Calculated properties

Ag2Cu (P4/nmm, #129)
functional: rMS-RPBEl
density of states within about 0.2 eV of the Fermi level: 0.281 states/eV per atom

Cu2InSe2S (Cc), (010) surface, 11.7 Å film
functional: HSE06
density of states within about 0.2 eV of the Fermi level: 0.463 states/eV per atom

(110)-oriented Ti5TaCo4 surface (P4/mmm, #123), film thickness 6.3 Å
functional: r2SCAN
remark: doubtful
density of states within about 0.2 eV of the Fermi level: 0.672 states/eV per atom
spin polarisation near the Fermi level: -1.11 %
largest spin moment on one atom: 1.355 μB

VRh (P4/mmm, #123)
functional: vdW-DF
density of states within about 0.2 eV of the Fermi level: 1.093 states/eV per atom
mean Fermi velocity: 4.425 10⁵ m/s